DFT results

r2SCAN+rVV10 gives amorphous Hf52Ba48 oxide (remark: a learned potential made the glass) a volumetric mass density of 7.016 g/cc, a Young's modulus of 67.0 GPa, an average cation coordination number of 6.22, an average bond length d_avg of 2.433 Å and a formation energy per atom of -3.48 eV per atom.

r²SCAN gives amorphous 31.6Ta2O5-34.2TiO2-34.2WO3 (mol%) (remark: a learned potential made the glass) a total dielectric constant (electronic + ionic) of 18.4.

r2SCAN with HSE06's shift predicts that a-Ge27Te73 (remark: a learned potential made the glass; this method failed a lab check: Tauc gap, between like materials) has a calculated Tauc band gap of 0.617 eV.

r2SCAN with HSE06's shift predicts that amorphous 61.3SiO2-18.3CaO-7.5B2O3-12.9MgO (mol%) (remark: a learned potential made the glass) has a calculated Tauc band gap of 6.79 eV and a n at 633 nm of 1.554.